Task: estimate the DFT (PBEsol) result for Nb substituting for Zr (6-fold site) in Sc2Zr3C4 (C2/m) (1 in 9).
Answer: substitution energy E_sub 0.03 eV

Task: estimate the DFT (r2SCAN) result for Sb-site Sn (Sn_Sb) in cubic Ca3SbBr3 (Pm-3m) (1 of 4 replaced).
Answer: substitution energy E_sub 2.52 eV

Task: estimate the hybrid DFT (HSE06) result for O substituting for N in ScZrN2 (R-3m) (1 in 14).
Answer: substitution energy E_sub -1.72 eV

Task: estimate the DFT (r2SCAN) result for Bi-site K (K_Bi) in R-phase BiFeO3 (1 of 8 replaced) (remark: doubtful).
Answer: substitution energy E_sub 0.12 eV